With LDA+SOC, we obtain for MgSc2GeO6 (P-3m1, no. 164) (biaxial ε∥ = -0.8%, (0001) plane) a strain energy of 0.899 meV per atom and an average in-plane stress (tensile positive) of -1.606 GPa.

Calculations on LiScSn2O6 (R3) (-1.2% uniaxial strain along [0001]) with PBEsol yield a strain energy of 0.921 meV per atom and a σ_uniaxial (tensile > 0) of -2.128 GPa.

Calculations on chalcopyrite zinc germanium diphosphide (biaxial ε∥ = +2.4%, (001) plane) with MACE-MPA-0 (machine-learned potential) yield a strain energy of 6.458 meV per atom and an average in-plane stress (tensile positive) of 2.071 GPa.

Calculations on indium mononitride (under +3% shear between [1-100] and [0001]) with r2SCAN yield a strain energy of 2.225 meV per atom and a shearing stress of 1.517 GPa.

With PET-OMat-S (machine-learned potential), we obtain for Zn3PI3 (Pm, no. 6) (-3.6% [100] uniaxial strain) a strain energy of 6.973 meV per atom and a σ_uniaxial (tensile > 0) of -2.016 GPa.

With PBEsol, we obtain for MgZn2S3 (P3m1, no. 156) (biaxial ε∥ = +1%, (0001) plane) a strain energy of 1.303 meV per atom and an average in-plane stress (tensile positive) of 1.325 GPa.

With PET-OMat-S (machine-learned potential), we obtain for HgGa4Sb4Te (R3m, no. 160) (+2% [11-20] uniaxial strain) a strain energy of 2.139 meV per atom and a σ_uniaxial (tensile > 0) of 1.112 GPa.

Calculations on FeB-type titanium monosilicide (Pnma, no. 62) (biaxial ε∥ = -0.8%, (100) plane) with PET-MAD-S 1.6 (machine-learned potential) yield a strain energy of 1.677 meV per atom and an average in-plane stress (tensile positive) of -2.308 GPa.

Calculations on Sn3GeS2Se6 (P3m1) (-0.8% biaxial strain in the (0001) plane) with r²SCAN+D3(BJ) yield a strain energy of 1.463 meV per atom and an average in-plane stress (tensile positive) of -1.204 GPa.

Calculations on Al3PAs2 (Imm2) (+3% biaxial strain in the (001) plane) with r2SCAN yield a strain energy of 14.71 meV per atom and an average in-plane stress (tensile positive) of 3.461 GPa.

Calculations on Sc4PdNi2Cu (R-3m) (+3% shear strain between [0001] and [1-100]) with PET-OMAD-S (machine-learned potential) yield a strain energy of 1.775 meV per atom and a shearing stress of 1.185 GPa.

With SevenNet-0 (machine-learned potential), we obtain for bismuth orthoniobate (Cmc2_1, no. 36) (+0.75% [010] uniaxial strain) a strain energy of 0.175 meV per atom and a σ_uniaxial (tensile > 0) of 0.506 GPa.

Calculations on δ-Pd2Al3 (biaxial ε∥ = +2%, (11-20) plane) with r2SCAN (remark: doubtful) yield a strain energy of 9.604 meV per atom.

With r2SCAN, we obtain for lead monotelluride (P6_3/mmc, no. 194) (+0.8% [11-20] uniaxial strain) a strain energy of 0.266 meV per atom and a σ_uniaxial (tensile > 0) of 0.302 GPa.

Calculations on In4GaP5 (I-4, no. 82) (-3% [100] uniaxial strain) with r2SCAN yield a strain energy of 5.188 meV per atom and a σ_uniaxial (tensile > 0) of -2.188 GPa.

Calculations on AuAsO2 (P2_1/m, no. 11) (biaxial ε∥ = +1.6%, (001) plane) with r2SCAN yield a strain energy of 1.225 meV per atom and an average in-plane stress (tensile positive) of 0.762 GPa.

Calculations on wurtzite aluminum monophosphide (P6_3mc, no. 186) (biaxial ε∥ = +0.8%, (0001) plane) with PBEsol yield a strain energy of 1.508 meV per atom and an average in-plane stress (tensile positive) of 1.478 GPa.

Calculations on CdMgS2 (Pmn2_1, no. 31) (+1.2% [001] uniaxial strain) with PBEsol yield a strain energy of 0.300 meV per atom and a σ_uniaxial (tensile > 0) of 0.347 GPa.

With r2SCAN, we obtain for B20 RuGe (P213) (+1.5% biaxial strain in the (111) plane) a strain energy of 7.665 meV per atom and an average in-plane stress (tensile positive) of 5.555 GPa.

Calculations on CdZn2S3 (I-4m2, no. 119) (biaxial ε∥ = +1.5%, (001) plane) with PET-MAD-S 1.6 (machine-learned potential) yield a strain energy of 2.081 meV per atom and an average in-plane stress (tensile positive) of 1.026 GPa.

Calculations on CuGaSeTe (I212121) (+0.8% biaxial strain in the (100) plane) with r2SCAN yield a strain energy of 0.787 meV per atom and an average in-plane stress (tensile positive) of 0.633 GPa.

Calculations on AlBNP (P3m1, no. 156) (+1.5% (0001) biaxial strain, out-of-plane dimension fixed) with vdW-DF3-opt2 yield a strain energy of 6.916 meV per atom and an average in-plane stress (tensile positive) of 6.262 GPa.

With PBEsol, we obtain for Ba3In2O6 (I4/mmm, no. 139) (+2% (110) biaxial strain, out-of-plane dimension fixed) a strain energy of 9.376 meV per atom and an average in-plane stress (tensile positive) of 4.200 GPa.

Calculations on Sc3As2S (Immm) (-3% biaxial strain in the (100) plane, other dimensions held) with LDA yield a strain energy of 28.15 meV per atom and an average in-plane stress (tensile positive) of -8.754 GPa.